{"compound": "Sc2NiPt2Cu", "space_group": "Ibam", "method": "r2SCAN", "plasma frequency [eV]": 3.22, "rms Fermi velocity [×10⁵ m/s]": 3.82, "resistivity times mean free path [×10⁻¹⁶ Ω m²]": 19.1, "lowest plasma frequency [eV]": 3.01, "highest plasma frequency [eV]": 3.59, "resistivity times mean free path along best axis [×10⁻¹⁶ Ω m²]": 15.1}
{"compound": "MgAg6Al5", "space_group": "Cmmm, #65", "method": "r2SCAN", "formation energy [eV/atom]": -0.02}
{"compound": "KYHP3O10", "space_group": "P-1, #2", "method": "r2SCAN", "mean Bader charge (K) [e]": 0.91, "mean Bader charge (Y) [e]": 2.38, "mean Bader charge (H) [e]": 0.67, "mean Bader charge (P) [e]": 3.87, "mean Bader charge (O) [e]": -1.56}
{"compound": "La5Mg4Zn", "space_group": "P4/mmm, #123", "method": "r2SCAN", "formation energy [eV/atom]": -0.17}
{"compound": "YSc2Ru3", "space_group": "P4/mmm", "method": "r2SCAN", "plasma frequency [eV]": 6.71, "rms Fermi velocity [×10⁵ m/s]": 6.37, "resistivity times mean free path [×10⁻¹⁶ Ω m²]": 7.62, "lowest plasma frequency [eV]": 6.26, "highest plasma frequency [eV]": 6.92, "resistivity times mean free path along best axis [×10⁻¹⁶ Ω m²]": 7.19}
{"compound": "C13H12N2O2", "space_group": "P21, #4", "method": "r2SCAN+rVV10", "electrons per atom (filled shells, N 2p)": 2.8, "band centre from the valence band top (filled shells, N 2p) [eV]": -6.57}
{"compound": "Ti5Si2Te", "space_group": "I4/mcm, #140", "method": "r2SCAN", "states at the Fermi level per eV per atom of its element (Ti 3d)": 0.95, "states at the Fermi level per eV per atom of its element (Si 3p)": 0.086, "states at the Fermi level per eV per atom of its element (Te 5s)": 0.007, "states at the Fermi level per eV per atom of its element (Te 5p)": 0.039}
{"compound": "Ca4YbO(BO3)3", "space_group": "Cm, #8", "method": "HSE06", "calculated band gap [eV]": 4.68}
{"compound": "Ni4Pt2O9", "space_group": "P-3c1, #165", "method": "HSE06", "sizes of the largest moments within atomic spheres (Ni) [μB]": 1.64}
{"compound": "C10H9BrClNO2", "space_group": "P21, #4", "method": "HSE06", "calculated least direct gap [eV]": 4.91, "calculated band gap with spin-orbit coupling [eV]": 4.91}
{"compound": "Sc3HfAs4", "space_group": "Cmmm, #65", "method": "r2SCAN", "states at the Fermi level per eV per atom of its element (Sc 3d)": 0.31, "states at the Fermi level per eV per atom of its element (Hf 5d)": 0.45, "states at the Fermi level per eV per atom of its element (As 4s)": 0.003, "states at the Fermi level per eV per atom of its element (As 4p)": 0.071}
{"compound": "Cs2K(CO3)2", "space_group": "C2/m, #12", "method": "r2SCAN", "mean Bader charge (Cs) [e]": 0.89, "mean Bader charge (K) [e]": 0.89, "mean Bader charge (C) [e]": 2.38, "mean Bader charge (O) [e]": -1.24}
{"compound": "MgZrRhPd", "space_group": "F-43m, #216", "method": "r2SCAN", "absorption of a small sphere in water (400 to 700 nm) [μm²/μm³]": 17, "absorption of a small sphere in water (700 to 1350 nm) [μm²/μm³]": 8.6}
{"compound": "NiCu2Al3", "space_group": "P4/mmm, #123", "method": "r2SCAN", "plasma frequency [eV]": 6.17, "rms Fermi velocity [×10⁵ m/s]": 9.55, "resistivity times mean free path [×10⁻¹⁶ Ω m²]": 12.9, "lowest plasma frequency [eV]": 5.99, "highest plasma frequency [eV]": 6.26, "resistivity times mean free path along best axis [×10⁻¹⁶ Ω m²]": 12.5}
{"compound": "CaLaTi2O6", "space_group": "Pc, #7", "method": "r2SCAN+U", "electron density of states mass [m_e]": 0.73, "effective density of conduction states at 300 K [per cm³]": 1.6e+19, "distance to the next conduction band of its spin [eV]": 0.12, "distance to the conduction bottom of the other spin [eV]": 0.30, "hole mass [m_e]": 2.7, "hole density of states mass [m_e]": 4.2}
{"compound": "Y5Si2As2", "space_group": "Cmce, #64", "method": "r2SCAN", "mean interband ε2 from 800 to 2500 nm": 15}
{"compound": "Bi2ZnNiO6", "space_group": "P21/c", "method": "r2SCAN+U", "net magnetic moment [μB/atom]": 0.00}
{"compound": "CaCoO3", "space_group": "C2/c", "method": "r2SCAN+U", "electrons per atom (filled shells, Co 3d)": 6.8, "band centre from the Fermi level (filled shells, Co 3d) [eV]": -4.74, "electrons per atom (filled shells, O 2p)": 5.1, "band centre from the Fermi level (filled shells, O 2p) [eV]": -2.52}
{"compound": "Li2Sr4Cd3P6", "space_group": "Cmcm, #63", "method": "r2SCAN", "volume [Å³/atom]": 22.7}
{"compound": "6H-perovskite Ba3SmIr2O9", "method": "HSE06", "remark": "4f levels left out", "calculated gap of one spin [eV]": 1.39}
{"compound": "Cu2MnO4", "space_group": "Fddd, #70", "method": "HSE06", "sizes of the largest moments within atomic spheres (Mn) [μB]": 3.37, "sizes of the largest moments within atomic spheres (Cu) [μB]": 0.49}
{"compound": "RbTiF4", "space_group": "Cmcm", "method": "HSE06", "sizes of the largest moments within atomic spheres (Ti) [μB]": 0.70}
{"compound": "MgPa4O10", "space_group": "I4/m, #87", "method": "r2SCAN", "sizes of spin moments (with spin-orbit coupling, Pa) [μB]": 0.24, "net spin moment (with spin-orbit coupling) [μB per formula unit]": 1.29}
{"compound": "Ti2AgAl", "space_group": "P4/mmm", "method": "r2SCAN", "nearest neighbours (Ag–Al) [Å]": 2.79, "nearest neighbours (Ti–Ti) [Å]": 2.79}
{"compound": "Cs2RbScBi2", "space_group": "Ibam, #72", "method": "r2SCAN+rVV10", "quadrupole coupling size (Rb) [MHz]": 25.7, "highest NQR line (Rb) [MHz]": 12.8, "field gradient Vzz (Sc) [×10²¹ V/m²]": -1.79, "field gradient's asymmetry (Sc)": 0.07, "quadrupole coupling size (Sc) [MHz]": 9.55, "highest NQR line (Sc) [MHz]": 2.04}
{"compound": "Sc3InO", "space_group": "Cmcm, #63", "method": "r2SCAN", "volume [Å³/atom]": 18.0}
{"compound": "Zr6CN2", "space_group": "P-31m", "method": "r2SCAN", "mean Bader basin volume (Zr) [Å³]": 18.4, "mean Bader basin volume (C) [Å³]": 14.6, "mean Bader basin volume (N) [Å³]": 12.6}
{"compound": "ErAl2", "space_group": "Fd-3m, #227", "method": "r2SCAN", "states at the Fermi level per eV per atom of its element (Er 5d)": 1.04, "states at the Fermi level per eV per atom of its element (Al 3p)": 0.34}
{"compound": "KAcCoO4", "space_group": "P21/m, #11", "method": "r2SCAN+U", "Curie Weiss temperature [K]": -8.5}
{"compound": "LaNiGa", "space_group": "Pnma, #62", "method": "r2SCAN", "formation energy [eV/atom]": -0.57}
{"compound": "C13H7ClN2O2", "space_group": "P-1, #2", "method": "r2SCAN+rVV10", "field gradient Vzz (Cl) [×10²¹ V/m²]": 35.2, "field gradient's asymmetry (Cl)": 0.13, "quadrupole coupling size (Cl) [MHz]": 69.5, "highest NQR line (Cl) [MHz]": 34.8}
{"compound": "RbCdAsO4", "space_group": "P21/m, #11", "method": "r2SCAN", "electrons per atom (filled shells, As 4p)": 1.2, "band centre from the valence band top (filled shells, As 4p) [eV]": -3.97, "electrons per atom (filled shells, O 2p)": 5.1, "band centre from the valence band top (filled shells, O 2p) [eV]": -1.86}